r2SCAN on HSE06 geometries predicts that a complex of a Cu interstitial and an In substitutional on Hf (Cu<sub>i</sub>–In<sub>Hf</sub>) in baddeleyite-type HfO<sub>2</sub> (charge -1, spin 1/2, about C1 symmetry, nucleus: Cu with 3 O at 1.96 to 2.27 Å, 1 In at 2.58 Å and 3 Hf at 2.58 to 2.76 Å, part of the defect and with the most spin) (remark: this charge is never the stable one) has a site spin magnetisation (Voronoi-cell integration) of 0.268 electrons.
HSE06-D3(BJ)//r2SCAN+rVV10 predicts that the reaction Al(Me2amd)2* + F* → Al vacancy + AlF(Me2amd)2(g) (Me2amd = N,N'-dimethylacetamidinate) at a top Al atom (originally bonded to 6 F) on α-AlF<sub>3</sub>(01-12), six-coordinated site (1.92 nm² cell) (remark: not checked against measurements; a state may be metastable) has an E<sub>des</sub> of the etch product of 4.61 eV.
r2SCAN ΔSCF on r2SCAN+rVV10 geometries gives a C atom (bonded to 3 H and C; one of 9 alike) of intact adsorbed Ga(tBu)3 on OH-terminated α-cristobalite SiO<sub>2</sub>(101) bearing 4.9 single Si–OH groups per square nanometer (coverage 0.61 per nm²) (remark: its lab check passed, but had no case like this) a C 1s binding energy (referenced to the vacuum level of the adsorbate-free surface, calibrated to one measured line) of 289.38 eV.
transition-state theory on r2SCAN+rVV10 predicts that the reaction GeH3SiH3(g) → GeH3* + SiH3* (dissociative adsorption) at the two atoms of one dimer (bare Ge and bare Ge) on Ge(001)-(2×1):H surface, apart from the reacting sites (2.56 nm² cell) (remark: this method missed its lab check on barriers) has a log10 of the reaction rate per free site in s⁻¹ from the gas at 1 Torr and 300 °C of 0.7, a log10 of the reaction rate per free site in s⁻¹ from the gas at 1 Torr and 400 °C of 0.8, a log10 of the reaction rate per free site in s⁻¹ from the gas at 1 Torr and 500 °C of 0.9, a log₁₀ of the first-order rate constant for reaction from the adsorbed state, in s⁻¹, at 300 °C of 7.6, a log₁₀ of the first-order rate constant for reaction from the adsorbed state, in s⁻¹, at 400 °C of 8.3 and a log₁₀ of the first-order rate constant for reaction from the adsorbed state, in s⁻¹, at 500 °C of 8.8.
DFT (r2SCAN) gives a complex of antisite B on the N sublattice and an Al substitutional on B (BN–AlB) in h-BN (at the measured lattice, charge +2) a net atomic charge from Bader analysis for one N atom 3.4 Å from the center of the defect of -2.22 e, a net atomic charge from Bader analysis for one B atom 3.5 Å from the center of the defect of 2.21 e and a net atomic charge from Bader analysis for one B atom 3.6 Å from the center of the defect of 2.21 e.
PBEsol on r2SCAN+rVV10 geometries gives an MFM capacitor at V = 0 (film: Pca21 Hf<sub>0.5</sub>Zr<sub>0.5</sub>O<sub>2</sub> (001), both electrodes: IrO<sub>2</sub> (100) with O termination) (8 cation planes thick, ordered alloy, rutile IrO2 strained to fit the film, abrupt single-domain model, polarization counted from cubic fluorite, with 1 O added for each outermost cation at its top interface) (remark: not checked against measurements; carriers spilled into the film in r2SCAN+rVV10, so barriers and fields reflect a pinned band edge, not the interface) a Φ<sub>Bn</sub>(P↑) − Φ<sub>Bn</sub>(P↓), averaged over both interfaces of 1.44 eV.
HSE06-D3(BJ)//r2SCAN+rVV10 gives the etch step *GaCl2 + Cl2(g) → *GaCl2-Cl + Cl (on 1 P), where Cl is shared with Ga (Cl2 splitting its Cl-Cl bond; once the site has reacted with 2 Cl2) on bare (110)-oriented GaP substrate (1.25 nm² cell) (remark: its k-points omit Γ, so the gap may be too wide; the molecule first splits at other atoms; the saddle covers only a later part of the step) a calculated E<sub>g</sub> of the thin slab at the TS, surface states included of 2.34 eV.
r2SCAN+rVV10 + harmonic transition-state theory on rescaled r2SCAN geometries and vibrations gives Cl<sub>i</sub> diffusion in Nb<sub>2</sub>N (#162) (at rest Cl takes a site of N and pushes that atom out, in the slowest direction, along [001]) (remark: not checked against measurements; the lowest interstitial has a host atom off its site, which may take a high barrier to reach; in the undisturbed crystal it would dissolve less, bind to vacancies more strongly and perhaps move faster; the small cell strains the saddle, raising its energy; most of the impurity would be trapped at vacancies, so a measured diffusivity would be lower; reaching this path from the most stable site may cost more) a log10 of the diffusion coefficient in m²/s at 100 °C of -44.0, a log10 of the diffusion coefficient in m²/s at 400 °C of -27.4, a log10 of the diffusion coefficient in m²/s at 800 °C of -19.7, an activation energy for diffusion from the Arrhenius slope at 400 °C of 2.76 eV and a log₁₀ of the diffusivity prefactor in m²/s at 400 °C of -6.7.
DFT (r2SCAN) predicts that BN in the cubic F-43m structure with 6.25% of the N atoms replaced by Ge (5.3×10²¹ cm⁻³) (periodic array of neutral dopants, at the undoped r2SCAN lattice, site symmetry -43m, no spin-orbit coupling) (remark: not checked against measurements; another form is close in energy, and other methods may prefer it; its carriers are neither clearly free nor bound; the valence band edge is ill-defined) has a calculated Ge p in-gap level position (majority spin, mean) relative to the valence band maximum of 1.45 eV, a calculated onset of the majority-spin Ge p-derived gap state above the VBM of 1.04 eV, a calculated E<sub>top</sub>(Ge p, majority spin, in gap) − E<sub>VBM</sub> of 1.94 eV, an occupancy f of the majority-spin gap level with Ge p character of 99 % and a Ge-projected weight of the majority-spin Ge p level within the bandgap of 34 %.
rev-vdW-DF2 gives gaseous Ga2(C6H14NO)2(Me)4 in the saturated vapor over solid Ga2(C6H14NO)2(Me)4 (C6H14NO has SMILES CC(C)N([O-])C(C)C) (molecular crystal, space group P-1, 1 formula unit per primitive cell, hypothetical packing copied from the Al analogue) (remark: this method missed its lab check on differences between like compounds; melting and decomposition are ignored; this method overstates metal-organics' vapor pressures, on average over tenfold; this functional's sublimation energies depend on the pseudopotentials) a mole fraction in the saturated vapor at a total pressure of 1 Torr of 0.42.
DFT (r2SCAN) predicts that a complex of a N vacancy and a Cd substitutional on Ga (VN–CdGa) in wurtzite GaN (charge +2, atom: Ga with 3 N at 1.87 to 1.88 Å, 2.3 Å from the defect) has a QTAIM atomic charge of Ga in the ground state of 1.47 e and a shift in the QTAIM atomic charge of Ga from its value in the defect-free crystal of -0.14 e.
PBEsol on HSE06 geometries predicts that a complex of a Mg substitutional on Si and antisite C on the Si sublattice (MgSi–CSi) in 4H-SiC (4H polytype, charge +1, spin 3/2, on the hexagonal site of Si and the quasi-cubic site of Si, about Cs symmetry, nucleus: Mg with 4 C at 2.13 to 2.24 Å, part of the defect, 3.02 Å from the atom with the most spin) has a site spin magnetisation (Voronoi-cell integration) of 0.084 electrons.